Calculated properties

Crystal  Case  Method  Shortest Ir-Ir bond distance [Å]  d_max(Ir–Ir) [Å]  Bond length between surface Ir and adsorbate Ti [Å]
pristine Ir(111)  surface Ir atom (bonded to 9 Ir, and to Ti of the adsorbate; 0.1 Å above the adsorbate-free surface's top heavy atom) beside intact adsorbed TiCl4, surface concentration Γ = 0.98 nm⁻²  r2SCAN+rVV10  2.66  2.83  2.37